reaction Si2H6* + Cl* → SiH3SiH2* + HCl* on Si-terminated IrSi(011) (axes b < a < c) precovered with 8.9 Cl per nm², surface cell area 1.57 nm² by r2SCAN+rVV10//rev-vdW-DF2 (remark: not checked against measurements) -> reaction energy with each species adsorbed separately -1.08 eV
the reaction NH3* + F* → NH2* + HF* on Pt(111) by optB88-vdW//rev-vdW-DF2 (remark: not checked against measurements) -> reaction energy with each species adsorbed separately 0.12 eV
elementary step AlBrI* → AlI* + Br* on D0₂₃-type ZrAl₃(110) with Al termination by r2SCAN+rVV10//rev-vdW-DF2 (remark: this method puts whole depositions too far uphill) -> reaction energy with each species adsorbed separately 0.04 eV
amorphous Ta₂O₅ with an areal OH density of 4.7 groups/nm², reaction O-H* + O-HfCl3* → (O)2HfCl2* + HCl (later ligand exchange; following O-H* + HfCl4 → O-HfCl3* + HCl; the grafted Hf is bonded to two O and one OH of the surface), 1.27 nm² surface cell by r2SCAN+rVV10 (remark: not checked against measurements; may be largely strain; one patch of a glass that a learned potential made) -> energy change of reaction, final state = separated products 1.15 eV, energy of reaction to the adsorbed products (desorption not included) 0.84 eV, E_des of the gaseous product 0.31 eV